First-principles data

a-Si₃N₄ surface bearing 4.3 NH₂ groups and 4.3 NH groups per nm², reaction Mo(CO)6 → MoC6O6(NH2)* (in which the surface's Si-N bond parts, with what it took from the surface in brackets) at a full inhibitor layer of 1,2,4-triazole (bound by triazole + NH2* → C2H2N3* + NH3; 3.4 per nm²), less one molecule per cell,, at a gas pressure of 10 Pa, in a 1.16 nm² simulation cell by transition-state theory on r2SCAN+rVV10 (remark: not checked against measurements; its edge-sharing tetrahedra may be unusually reactive; one patch of a glass that a learned potential made; the slab has a lower form; with estimated vibrations) => log10 of the net rate per site in s⁻¹, ignoring competing reactions (150 °C) -16.9, log10 of the net rate per site in s⁻¹, ignoring competing reactions (250 °C) -13.8, log10 of the net rate per site in s⁻¹, ignoring competing reactions (350 °C) -11.6
Ru (0001), bare, reaction Hf(NMe2)4 → C8H23HfN4* + H* (by C-H scission; Hf(NMe2)4 = tetrakis(dimethylamido)hafnium) at a full inhibitor layer of N,N-dimethylaniline (bound by PhNMe2 → C8H10N* + ½ H2; 1.9 per nm²), less one molecule per cell,, at a gas pressure of 10 Pa, in a 1.57 nm² simulation cell by transition-state theory on r2SCAN+rVV10 (remark: not checked against measurements; assumes that the H is carried off; with estimated vibrations) => log10 of the net rate per site in s⁻¹, ignoring competing reactions (150 °C) 4.1, log10 of the net rate per site in s⁻¹, ignoring competing reactions (250 °C) 4.1, log10 of the net rate per site in s⁻¹, ignoring competing reactions (350 °C) 4.0
methylated a-SiO₂ (SiOCH model) with 2.8 Si-CH₃ and 1.4 OH per nm², reaction [C4H7O2]* + Ru(tmm)(CO)3 → [C4H7O2]Ru(tmm)(CO)2* + CO (Ru(tmm)(CO)3 = tricarbonyl(trimethylenemethane)ruthenium) at a full inhibitor layer of butanoic acid (bound by nPrCOOH + OH* → C4H7O2* + H2O; 0.7 per nm²), at a gas pressure of 10 Pa, in a 1.45 nm² simulation cell by transition-state theory on ωB97M-V//r2SCAN+rVV10 (remark: not checked against measurements; an unconfirmed saddle; one patch of a glass that a learned potential made; the slab may have a lower form; with estimated vibrations) => log10 of the net rate per site in s⁻¹, ignoring competing reactions (150 °C) -16.8, log10 of the net rate per site in s⁻¹, ignoring competing reactions (250 °C) -13.7, log10 of the net rate per site in s⁻¹, ignoring competing reactions (350 °C) -11.6
pristine TiN(100), reaction [C2F3O2]* + MoO2Cl2 → Cl* + [C2F3O2]MoO2Cl* at a full inhibitor layer of CF3COOH (bound by CF3COOH → C2O2F3* + ½ H2; 5.6 per nm²), less one molecule per cell,, at a gas pressure of 10 Pa, in a 1.78 nm² simulation cell by transition-state theory on rev-vdW-DF2//r2SCAN+rVV10 (remark: not checked against measurements; an unconfirmed saddle; the product can fall back, so it assumes a further step that takes 1 s; with estimated vibrations) => log10 of the net rate per site in s⁻¹, ignoring competing reactions (250 °C) -24.4, log10 of the net rate per site in s⁻¹, ignoring competing reactions (400 °C) -22.4, log10 of the net rate per site in s⁻¹, ignoring competing reactions (550 °C) -21.0
amorphous Ta2O5 with 4.7 OH per nm², reaction O-H* + Hf(NO3)4 → O-Hf(NO3)3* + HNO3, 1.27 nm² cell, gas at 10 Pa by transition-state theory on r2SCAN+rVV10 (remark: this method missed its lab check on sticking probabilities; one patch of a glass that a learned potential made; the saddle may be that of another motion; the slab has a lower form) => log10 of the net rate per site in s⁻¹, ignoring competing reactions (150 °C) -2.5, log10 of the net rate per site in s⁻¹, ignoring competing reactions (250 °C) 0.7, log10 of the net rate per site in s⁻¹, ignoring competing reactions (350 °C) 2.8, log10 of the net rate per site in s⁻¹, ignoring competing reactions (450 °C) 3.7
non-crystalline Al₂O₃ with 7.2 surface OH groups per square nanometer, reaction O-[C6H15Si]* + MoO2Cl2 → O-MoOCl2(O[C6H15Si])* at a full inhibitor layer of butyl(dimethylamino)dimethylsilane (bound by SiMe2(nBu)(NMe2) + H* → SiC6H15* + C2H7N; 2.7 per nm²), less one molecule per cell,, at a gas pressure of 10 Pa, in a 1.11 nm² simulation cell by transition-state theory on optB88-vdW//r2SCAN+rVV10 (remark: not checked against measurements; an unconfirmed saddle; one patch of a glass that a learned potential made; the product can fall back, so it assumes a further step that takes 1 s; the reference layer relaxed to a lower form; the slab has a lower form; with estimated vibrations) => log10 of the net rate per site in s⁻¹, ignoring competing reactions (250 °C) -3.7, log10 of the net rate per site in s⁻¹, ignoring competing reactions (400 °C) -5.1, log10 of the net rate per site in s⁻¹, ignoring competing reactions (550 °C) -6.8
Cu (111), bare, reaction Hf(OiPr)4 → C12H27HfO4* + H* (by C-H scission; Hf(OiPr)4 = tetraisopropoxohafnium) at a full inhibitor layer of acetylacetone (enol) (bound by Hacac → C5H7O2* + ½ H2; 2.7 per nm²), at a gas pressure of 10 Pa, in a 1.48 nm² simulation cell by transition-state theory on optB88-vdW//r2SCAN+rVV10 (remark: not checked against measurements; a product has no bond to the surface, and might desorb; an unconfirmed saddle; the inhibitors move aside, over an unknown barrier; with estimated vibrations) => log10 of the net rate per site in s⁻¹, ignoring competing reactions (150 °C) -0.7, log10 of the net rate per site in s⁻¹, ignoring competing reactions (250 °C) -1.4, log10 of the net rate per site in s⁻¹, ignoring competing reactions (350 °C) -1.8
W (110), bare, reaction Hf(NEtMe)4 → C12H31HfN4* + H* (by C-H scission; Hf(NEtMe)4 = tetrakis(ethylmethylamido)hafnium) at a full inhibitor layer of pyridine (bound by pyridine → C5H4N* + ½ H2; 4.7 per nm²), at a gas pressure of 10 Pa, in a 1.48 nm² simulation cell by transition-state theory on optB88-vdW//r2SCAN+rVV10 (remark: not checked against measurements; an unconfirmed saddle; assumes that the H is carried off; the inhibitors move aside, over an unknown barrier; with estimated vibrations) => log10 of the net rate per site in s⁻¹, ignoring competing reactions (150 °C) -21.1, log10 of the net rate per site in s⁻¹, ignoring competing reactions (250 °C) -18.5, log10 of the net rate per site in s⁻¹, ignoring competing reactions (350 °C) -16.7
non-crystalline TiO₂ with 4.1 surface OH groups per square nanometer, reaction O-H* + Hf(NMe2)4 → O-Hf(NMe2)3* + HNMe2 (Hf(NMe2)4 = tetrakis(dimethylamido)hafnium) at a full inhibitor layer of trimethoxy(propyl)silane (bound by Si(nPr)(OMe)3 + H* → SiC5H13O2* + CH4O; 2.0 per nm²), at a gas pressure of 10 Pa, in a 1.46 nm² simulation cell by transition-state theory on rev-vdW-DF2//r2SCAN+rVV10 (remark: not checked against measurements; from a constrained structure, not a true saddle; one patch of a glass that a learned potential made; other bonds change too; the top may be a constrained point on the way into the layer; with estimated vibrations) => log10 of the net rate per site in s⁻¹, ignoring competing reactions (150 °C) -5.8, log10 of the net rate per site in s⁻¹, ignoring competing reactions (250 °C) -5.9, log10 of the net rate per site in s⁻¹, ignoring competing reactions (350 °C) -5.9
non-crystalline HfO₂ with 6.7 surface OH groups per square nanometer, reaction Hf(MeCp)2Me(OMe) → Hf(MeCp)2(OMe)* + Me* (Hf(MeCp)2Me(OMe) = methoxo(methyl)bis(methylcyclopentadienyl)hafnium), at a gas pressure of 10 Pa, in a 1.19 nm² simulation cell by transition-state theory on rev-vdW-DF2//r2SCAN+rVV10 (remark: this method missed its lab check on sticking probabilities; a lower path may exist; one patch of a glass that a learned potential made; other bonds change too; the product can fall back, so it assumes a further step that takes 1 s; with estimated vibrations) => log10 of the net rate per site in s⁻¹, ignoring competing reactions (150 °C) -10.3, log10 of the net rate per site in s⁻¹, ignoring competing reactions (250 °C) -11.4, log10 of the net rate per site in s⁻¹, ignoring competing reactions (350 °C) -12.3, log10 of the net rate per site in s⁻¹, ignoring competing reactions (450 °C) -13.0
Mo (110), bare, reaction [C6H5N]H* + MoOF4 → [C6H5N]MoOF3* + HF at a full inhibitor layer of aniline (bound by aniline → C6H6N* + ½ H2; 2.6 per nm²), at a gas pressure of 10 Pa, in a 1.54 nm² simulation cell by transition-state theory on r2SCAN+rVV10 (remark: not checked against measurements; each molecule is taken to wait as the bound ion; the adsorbed precursor is ionized, so this holds only at about one per cell; with estimated vibrations) => log10 of the net rate per site in s⁻¹, ignoring competing reactions (250 °C) -5.9, log10 of the net rate per site in s⁻¹, ignoring competing reactions (400 °C) -2.0, log10 of the net rate per site in s⁻¹, ignoring competing reactions (550 °C) -0.9